DFT results

| compound | symmetry | theory | remark | highest phonon wavenumber at q = 0 (without LO–TO splitting) [cm⁻¹] |
|---|---|---|---|---|
| PtPd5Ni6 | #25 | EAM (force field) | without LO-TO splitting | 271 |
| Pd8Cu | #139 | GFN1-xTB (tight binding) | without LO-TO splitting | 168 |